DFT results

eta-AuSn₄(001) surface [Ccce], 13.0 Å thick
functional: r2SCAN
vacuum work function: 4.26 eV